DFT results

## V₂AgAl [I4/mmm, tetragonal]
r²SCAN results
site magnetic moment (max.): 2.17 Bohr magnetons
net magnetization: 0.00 T
absolute spin polarisation at the Fermi level: 0.00 %
energy of the lowest non-ferromagnetic order relative to the ferromagnetic state: -277 meV per magnetic atom

## Mn₄C [Pm3̄m, cubic]
r²SCAN results
average volume per atom: 12.8 Å³/atom

## CuCd₄O₅ [P2₁/c, monoclinic]
r²SCAN+U results
calculated density: 7.96 g cm⁻³
energy relative to competing phases: 56 meV/atom

## LaCr₃As₃ [R3m, rhombohedral]
r²SCAN+rVV10 results
calculated density: 6.19 g cm⁻³
energy relative to competing phases: 139 meV/atom
cohesion energy: 4.14 eV/atom
N(EF): 0.36 per eV per atom

## Ba₂FeRh₄B₄ [Fmmm, orthorhombic]
r²SCAN results
compression modulus: 130 GPa

## Ho₃Ru₃InGa₈ [Pm3̄m, cubic]
r²SCAN results
remark: 4f moments left out
net magnetization: 0.00 μ_B/atom

## Mn₂Ir [Cmcm, orthorhombic]
r²SCAN results
energy relative to competing phases: -9 meV/atom
N(EF): 0.45 per eV per atom

## NiIn₃O₆ [P3̄, trigonal]
r²SCAN+U results
calculated density: 6.95 g cm⁻³
energy relative to competing phases: 79 meV/atom
N(EF): 0.10 per eV per atom

## Mn₆TeO₁₂ [R3̄, rhombohedral], (101̄0) facet
r²SCAN results
surface energy: 0.86 J m-2

## TiTa₂Nb₂S₈ [P6̄m2, hexagonal]
r²SCAN results
net magnetization: 0.02 μ_B/atom

## Li₂HfTeO₆ [R3, rhombohedral], (011̄5) facet
r²SCAN+rVV10 results
remark: may be polar
surface energy: 1.86 J m-2

## ordered FeGa₁.₅Al₂.₅ [Pbcm, orthorhombic]
r²SCAN results
formation energy per atom: -0.11 eV/atom

## Tl₂In₂Se₃ [P2₁/c, monoclinic], (112̄) facet
r²SCAN+rVV10 results
surface energy: 0.50 J m-2

## alpha-CrF₄
derived from the RPA on the spins' coupling (on r²SCAN+U's orbitals) results
EFM − E_AFM for the lowest antiparallel configuration (RPA): 14 meV per magnetic atom

## SrCa₂LaMnFeNb₂O₁₂ [Cc, monoclinic], (100) facet
r²SCAN results
surface energy: 0.99 J m-2

## CaLaMgTaO₆ [P2₁, monoclinic]
r²SCAN results
average volume per atom: 12.3 Å³/atom